DFT results

R3m InGaZnO4 with 11.1% of the In atoms replaced by Mn (1.4×10²¹ cm⁻³) (host crystal with unmixed Ga and Zn layers at its undoped r2SCAN lattice constants, regularly spaced neutral dopants, without spin-orbit effects) was studied in HSE06 on r2SCAN geometries (remark: not checked against measurements), where its mean energy of the minority-spin Mn d level in the conduction band (above the valence band edge) equals 5.88 eV, its bottom of the minority-spin Mn d level in the conduction band (above the valence band edge) equals 5.27 eV, its top of the minority-spin Mn d level in the conduction band (above the valence band edge) equals 6.99 eV, its filling of the minority-spin Mn d level in the conduction band equals 0.0 % and its share on Mn of the minority-spin Mn d level in the conduction band equals 68 %.